Calculated properties

We ran r²SCAN on a Ga atom (bonded to 5 O; 2.39 Å from the defect) at interstitial H (charge +1; as a hydroxyl; nearest metals Ga at 2.3 Å, Ga at 2.4 Å, Ga at 2.6 Å, Zn at 2.6 Å and Ga at 3.1 Å) in Ga-Zn-O in the amorphous phase (Ga:Zn at. ratio 5:1) (remark: such values missed their lab check; a learned potential made the glass) and found that its C_Q (e²qQ/h) of ⁷¹Ga is 7.3 MHz and its quadrupole asymmetry parameter η is 0.55. We ran ωB97X-D3(BJ) on gaseous WH(SH)(CO)5 and found that its dipole moment μ is 1.80 D. When P(Ge)–O(i) in zinc blende SiGe (No. 216) (an ordered alloy, charge +1, Cs symmetry, local vibrational mode: the highest of 7, mainly a stretch of Si-O) is calculated with HSE06 at r2SCAN's lattice, the vibrational wavenumber in the harmonic approximation using a cell with 64 sites and a single k point is 1054 cm-1. We ran transition-state theory on RPBE with r2SCAN+rVV10's prefactor on a single V adatom on clean NiSi(010) (Pnma setting with b as the shortest axis) (remark: the same calculation in r2SCAN+rVV10 missed its lab check on barriers; the adatom is metastable, as it's lower once it enters or rearranges the surface; probably depends on the cell's size; functionals disagree on its spin; the thin slab distorts; the surface is metastable, as it has a lower form) and found that its jump rate per path along the easiest diffusion direction at 25 °C is 5.4e-10 s⁻¹, its jump rate per path along the easiest diffusion direction at 100 °C is 1.5e-05 s⁻¹, its jump rate per path along the easiest diffusion direction at 250 °C is 1.7 s⁻¹ and its jump rate per path along the easiest diffusion direction at 400 °C is 1100 s⁻¹. We ran r²SCAN on C(Si)–Cl(C) in 4H-silicon carbide (No. 186) (energetically preferred configuration in each charge state) (remark: not checked against measurements) and found that its relaxation volume ΔV_rel of the +3 charge state, Fermi energy at the valence band edge is 2.3 Å3, its ΔV_rel (q = +3, EF = EC) is 3.4 Å3, its dΔE_f/dε for (001) in-plane biaxial strain (positive in tension), q = +3, εF = 0 at the VBM is -212 meV/%, its dE_f/dε for uniaxial stress ∥ [100] (ε > 0 in tension, q = +3, EF = E_VBM, min. over orientations) is -119 meV/% and its max. dE_f/dε over orientations (uniaxial stress ∥ [100], tensile ε > 0, q = +3, EF = E_VBM) is -15 meV/%. We ran PBEsol ΔSCF on r2SCAN+rVV10 geometries on an O atom (bonded to O, and to 2 Cu of the surface; one of 2 alike) of intact adsorbed O2 on bare Cu(100) surface (adsorbed at a surface density of 0.99 × 10¹⁴ per cm²) (remark: not checked against measurements) and found that its XPS chemical shift of O 1s vs. O bonded to 2 H in H2O(g) (adsorbate-free surface work function added) is -4.54 eV. We ran DD-r2SCAN + one-dimensional multiphonon theory with HSE06 coupling on the Cd(Ti) defect in tetragonal STO (spin magnetic moments of 1 and 0 μB in charge states +1 and 0, respectively, metastable in charge state 0) (remark: depends on the cell's size; may include a distortion of the host itself; other routes probably dominate; such values missed their lab check badly, and real capture can be far faster) and found that its electron capture cross-section σn at 300 K via direct multiphonon emission, defect charge q = +1 before capture is 6.3e-20 cm². When the ligand redistribution GaF3(g) + SiH2I2(g) → GaF2I(g) + SiH2FI(g) is calculated with ωB97M-V//ωB97X-D3(BJ) (remark: not checked against measurements), the enthalpy of activation at 298 K (singlet pathway, from separated reactants) is -43.1 kJ mol⁻¹. We ran HSE06 ΔSCF on r2SCAN geometries on Hf(Si)–P(Si) in beta-silicon nitride (No. 176) (charge -3, atom: N with 2 Si at 1.72 to 1.77 Å, 1 P at 1.83 Å and 1 Hf at 2.37 Å, 1.8 Å from the defect) (remark: such values missed their lab check) and found that its N 1s XPS chemical shift vs. the equivalent site in the defect-free crystal is -1.01 eV and its N 1s BE shift referenced to the mean over N sites in the pristine host is -0.91 eV. We ran ωB97X-D3(BJ) on the product complex of the gas-phase ligand exchange InHCl2 + SiH4 → InH2Cl + SiH3Cl (singlet) and found that its d(In–Cl) for the bond broken by the reaction is 2.78 Å, its MBO(In–Cl) for the bond broken during the reaction is 0.24, its d(Si–H) for the bond broken by the reaction is 3.96 Å, its MBO(Si–H) for the bond broken during the reaction is 0.00, its In-H bond distance (bond that forms during the reaction) is 1.71 Å and its Mayer bond order of the In–H bond formed in the reaction is 0.95. When NO adsorbed on α-cristobalite SiO2(101) with 4.9 Si-CH3 per nm² (coverage 0.61 per nm², intact) is calculated with r2SCAN+rVV10 (remark: not checked against measurements; at best metastable, as a reacted form is lower in r2SCAN+rVV10), the adsorption energy (negative if bound) is -0.16 eV. We ran RPBE on Sn diffusion along the coincidence interface of Cu(111) with N-terminated WC-type TaN(0001) (4:3 coincidence cell, rotation angle 30°, TaN strained by -0.6% and -0.6%) (remark: the same calculation in r2SCAN missed its lab check; an idealized interface) and found that its migration barrier of the Sn_Cu–V_Cu complex in the [-101] direction is 0.79 eV and its migration barrier of the Sn_Cu–V_Cu complex in the [1-21] direction is 0.79 eV. When the Ar(i) defect in cubic scandia (No. 206) is calculated with HSE06 (remark: the carriers may be the host's own; a lower state may be missing; the guest may have taken a host atom's site; this method missed its lab check), the most positive stable charge state is 2 e. When an In atom (bonded to 5 O; to 6 O without the defect; 3.84 Å from the defect) at interstitial H (charge +1; as a hydroxyl; nearest metals In at 2.4 Å, In at 2.4 Å, In at 2.5 Å, In at 2.7 Å and In at 3.5 Å) in am-In2O3 is calculated with HSE06 on r2SCAN geometries (remark: such values missed their lab check, which had only other elements; a learned potential made the glass; the structure isn't a minimum in HSE06), the C_Q(¹¹⁵In) is 171 MHz. When the Pb(Zn) defect in cubic zinc(II) selenide (net magnetization 0 μB (q = +2), 1 μB (q = +1)) is calculated with HISS (remark: such values missed their lab check), the emission FWHM at 0 K for electron capture in charge state +2 is 0.26 eV. When a Zn atom (bonded to 4 O at 1.94 to 2.06 Å) in Ga-Zn-O in the amorphous phase (Ga:Zn at. ratio 1:1) (no defects, quench #5) is calculated with r2SCAN with semicore states (remark: such values missed their lab check; a learned potential made the glass; the sign means little, as η is near 1), the ⁶⁷Zn NQCC (C_Q) is -20.0 MHz. We ran PBE0-D4//rev-vdW-DF2 on the sublimation 1/2 Ti2(C7H17N2O)4O2(s) → TiC14H34N4O3(g) (C7H17N2O has SMILES CN(C)CC([O-])CN(C)C) (C2/c molecular crystal, primitive cell of 2 formula units, disorder represented by an ordered model) (remark: the same calculation in rev-vdW-DF2 missed its lab check on differences between like compounds) and found that its magnitude of the static lattice energy (vibrations neglected) is 187.8 kJ mol⁻¹ and its sublimation enthalpy at 298 K, estimated as the static lattice energy magnitude minus 2RT is 182.8 kJ mol⁻¹. We ran HSE06 at r2SCAN's lattice on Sn(Ga)–F(i) in wurtzite gallium(III) nitride (defect charge +1, C1 point symmetry) and found that its smallest bond length r(F–Ga) at the defect centre is 1.898 Å. When P42/nmc-phase HfO2 whose cation sites are 6.25% Y and whose O sites are 1.56% vacant, the vacancies compensating the dopant (in-plane lattice fixed to the polar phase's (001) plane at -2% biaxial strain, most stable orientation of this phase, one Hf30Y2O63 special quasirandom structure) is calculated with GGA-PBEsol (remark: the same calculation in r2SCAN+rVV10 missed its lab check), the relative energy with respect to the ferroelectric Pca2_1 film is 29.7 meV per formula unit. We ran binary-encounter-Bethe (BEB) theory on G0W0 levels//ωB97X-D3(BJ) on gaseous PO2 (name: phosphorus dioxide) (remark: not checked against measurements) and found that its electron kinetic energy at the ionisation cross-section peak (E_peak) is 90 eV. When Mg on B's site next to a vacancy of N in h-BN (P63/mmc) (at the measured lattice, charge +1, spin 1/2, about Cs symmetry, nucleus: Mg with 3 N at 1.98 to 2.19 Å, part of the defect, 1.98 Å from the atom with the most spin) is calculated with r2SCAN on HSE06 geometries (remark: the isotropic part lacks core polarization), the isotropic HFCC of magnesium-25 is 8.45 MHz and the ²⁵Mg axial hyperfine parameter b (A∥ = a + 2b) is -0.84 MHz. We ran r2SCAN on HSE06 geometries on Si(Hf)–Cu(i) in m-hafnia (charge +2, spin 1/2, about C1 symmetry, nucleus: Cu with 5 O at 1.91 to 2.24 Å, 1 Si at 2.52 Å and 1 Hf at 2.74 Å, part of the defect and with the most spin) (remark: transition-metal guests' couplings missed their lab check; much of the isotropic part may be the PAW potential's error; the orbital term is left out, and may be large) and found that its ⁶³Cu isotropic hyperfine constant is -293 MHz. When 2H-phase WSe2 (P63/mmc) with 4.17% Ru-for-W substitution (dopant concentration 6.7×10²⁰ cm⁻³) (layered bulk, q = 0 dopants in a periodic supercell, cell fixed at the host r2SCAN+rVV10 lattice, dopant site mm2, spin-orbit coupling not included) is calculated with TASK on r2SCAN+rVV10 geometries (remark: not checked against measurements; another form is close in energy, and other methods may prefer it), the energy of the lowest split conduction-band-edge level in the doped crystal relative to the undoped edge is -0.362 eV, the unfolded spectral weight of the lowest component of the split conduction band minimum is 11 %, the E(2nd-lowest split CBM level, doped) − E_CBM(undoped) is -0.184 eV, the spectral weight of the second-lowest CBM-derived level is 12 %, the shift of the third-lowest component of the split CBM relative to the undoped CBM is -0.017 eV and the SW of the third-lowest conduction-band-edge sublevel is 42 %. We ran HSE06 on r2SCAN geometries on the recoil ejection of AlF from the surface of F-modified α-Al2O3(0001) (O → 2 F, 7.3 nm⁻², from the bare surface) (outward-normal kick to the whole AlF group incl. shared ligands, 2 Al-O, 3 Al-F and 1 F-Al bonds to the surface, Al 1.30 Å below the highest atom, 1.37 nm² cell, 0 K) (remark: not checked against measurements) and found that its frozen-geometry removal energy E_rem of neutral AlF is 13.90 eV.